Simulation summary

Ni4MnO5 [R-3m, #166]; r2SCAN+U; calculated density: 6.48 g/cm^3; formation energy with respect to competing phases: 7 meV atom⁻¹
CdInPSe4 [I-4]; r2SCAN+rVV10; calculated density: 5.16 g/cm^3; atomization energy per atom: 2.95 eV per atom
KCuIn2S4 [I-4m2, #119]; r2SCAN; calculated density: 4.02 g/cm^3
LiAuF2 [R-3m]; r2SCAN; calculated density: 8.42 g/cm^3; atomization energy per atom: 3.68 eV per atom